[HSE06] A-La2O3, point defect Ar_i (remark: the carriers may be the host's own; a lower state may be missing; the guest may have taken a host atom's site; r2SCAN misplaces the host's 4f levels; the host's gap may be too narrow; this method missed its lab check): transition level (2+/0) above Ev = 1.36 eV, transition level (2+/0) below Ec = 3.92 eV
[r2SCAN with HSE06 band edges] O6 Pb2 Ti1 Zr1 (R3m), point defect S_O, on the 9b site with 1 Ti + 1 Zr neighbours at a mean 2.05 Å (remark: an unsure finite-size correction; the host's gap is unsure): transition level (6+/0) above Ev = 1.24 eV, transition level (6+/0) below Ec = 2.63 eV
[DD-r2SCAN] beta-Ga2O3, point defect Rh_Ga, in its lowest form at each charge (remark: not checked against measurements): donor level (1+/0) above Ev = 2.11 eV, ∂(ε(+1/0) − E_VBM)/∂P = 6 meV/GPa, d[EC − ε(+1/0)]/dP = 39 meV/GPa
[HSE06] B-Ta2O5, point defect Mo_i (remark: a lower state may be missing; less sure for a partly filled d or f shell; a charge may not be stable; the host's gap is unsure; this method missed its lab check): triple donor level (3+/2+) above Ev = 3.45 eV, triple donor level (3+/2+) below Ec = 1.31 eV, double donor level (2+/1+) above Ev = 3.50 eV, double donor level (2+/1+) below Ec = 1.26 eV
[r2SCAN] Si, Al_Si–Au_Si pair, net spin 1 μB at charge -1 and 0 μB at charge -2 (remark: one charge would lose its carrier to a band; this method missed its lab check): double acceptor level (1-/2-) above Ev = 0.82 eV, double acceptor level (1-/2-) below Ec = -0.04 eV
[r2SCAN with HSE06 band edges] ZnInGaO4 (R3m), Ag on In's site (remark: less sure for a partly filled d or f shell; a charge may not be stable; the host's gap may be too narrow): double acceptor level (1-/2-) above Ev = 2.93 eV, double acceptor level (1-/2-) below Ec = 0.10 eV
[r2SCAN with HSE06 band edges] Ca1 F2 (Fm-3m), point defect B_F (remark: the host's gap may be too narrow): double donor level (2+/1+) above Ev = 5.98 eV, double donor level (2+/1+) below Ec = 3.46 eV, donor level (1+/0) above Ev = 6.31 eV, donor level (1+/0) below Ec = 3.14 eV, acceptor level (0/1-) above Ev = 6.90 eV, acceptor level (0/1-) below Ec = 2.55 eV
[DD-r2SCAN] sapphire (Al2O3), N_O–N_O pair, in its lowest form at each charge (remark: not checked against measurements): double donor level (2+/1+) above Ev = 3.13 eV, ∂(ε(+2/+1) − E_VBM)/∂P = -16 meV/GPa, d[EC − ε(+2/+1)]/dP = 66 meV/GPa
[dielectric-dependent range-separated hybrid r2SCAN] Cu_ad on free-standing ML 2H-MoSe2 (remark: the defect holds the carrier little better than the perfect sheet does; a charge is only barely stable; such values missed their lab check): acceptor level (0/1-) above Ev = 2.41 eV, acceptor level (0/1-) below Ec = 0.03 eV, vacuum-aligned ε(0/-1) = -3.58 eV
[DD-RSH-CAM] Al1 As1, point defect Zr_Al (remark: less sure for a partly filled d or f shell; this method missed its lab check): donor level (1+/0) above Ev = 1.60 eV, donor level (1+/0) below Ec = 0.64 eV
[HSE06] Ga1 N1, P_N–H_i pair, in its lowest form at each charge (remark: not checked against measurements): transition level (1+/1-) above Ev = 2.68 eV, ∂(ε(+1/-1) − E_VBM)/∂P = -7 meV/GPa, d[EC − ε(+1/-1)]/dP = 45 meV/GPa
[G0W0@r2SCAN + r2SCAN relaxation energies] alpha-Si3N4, point defect Zr_Si, on the 6c site with 4 N neighbours at a mean 1.74 Å (remark: less sure for a partly filled d or f shell; an unsure finite-size correction; the carriers may be the host's own; a charge may not be stable; the host's gap may be too narrow; not converged with the cell's size; not checked against measurements): transition level (1-/3-) above Ev = 5.97 eV